bare Co(0001) surface, O atom (in CO; bonded to C) of reacted Mo(CO)6 (split into C5MoO5 (on Co) and CO (on Co)), adsorbed at an areal density of 1.19/nm² / RPBE ΔSCF on r2SCAN+rVV10 geometries (remark: its lab check passed, but had no case like this; other products may be lower) / core-level O 1s binding energy (from the Fermi level, calibrated to one measured line): 530.69 eV